Simulation summary

| formula | symmetry | case | theory | remark | highest phonon wavenumber at q = 0 (without LO–TO splitting) [1/cm] |
|---|---|---|---|---|---|
| ScInS3 | P21/m | +1.5% uniaxial strain along [010], other dimensions held | HSE06+D3 | without LO-TO splitting | 382 |